DFT results

silylation channel of the gas-phase RhCl₃ + SiH₂Cl₂ reaction leading to Rh(SiHCl₂)Cl₂ + HCl by ωB97X-D3(BJ) (remark: a ground state's spin is unsure) → Rh-Si distance (new bond in the first product) 2.22 Å, Rh-Si Mayer bond order (new bond in the first product) 1.04, Hirshfeld charge on the Rh in the first product 0.35 e